Calculated properties

Formula & System & Method & Remark & Mean length of the bonds involved in the stretch [Å] \\
\hline
pristine Si(100) in the p(2×2) asymmetric-dimer structure & band of the N-C stretch of CH2 bonded to C and N (mixed with the rock of CH3 bonded to C; the lower in wavenumber of 2 such; 2 modes per cell) at the reacting site after the step Hf(NEtMe)4 → Hf(NEtMe)3* + NEtMe*, 1.2 nm² cell & DFT (PBEsol) & the product may have lower forms & 1.473 \\
α-cristobalite SiO2(101) with 4.9 single silanols per nm² & band of the symmetric In-C stretch of CH3 bonded to In (one mode per cell) at the reacting site after the step O-H* + InMe3 → O-InMe2* + CH4, 1.6 nm² cell & DFT (PBEsol) & the product may have lower forms & 2.128 \\